Calculated properties

1. Cd3SeS2 [Cmc2_1], (110) slab, 12.6-Å-thick slab: HSE06@PBE EA 4.24 eV
2. TiSSe, Fe_Ti in a sheet, with 8.33% iron: LDA (remark: doubtful) EA 6.16 eV
3. monoclinic lithium zirconium oxide, (010) slab, 13.6-Å-thick slab: r²SCAN EA 2.24 eV
4. Zr3TeS5, sheet: PBEsol EA 5.19 eV
5. Sb2SeTe2 [Cm], (010) slab, 8.4-Å-thick slab: HSE06 EA 3.89 eV
6. SnGeS2 [P2_1/m], sheet, 2 monolayers: LDA EA 4.21 eV
7. AlBN2, (11-20) film, t_film ≈ 9 Å, surface ∥ parent {110}_cubic, outermost N → Sb: PBE+D3(BJ) EA 3.56 eV
8. CdZnTe2 [Cm], (010) slab, 4.4-Å-thick slab: HSE06@PBE EA 2.99 eV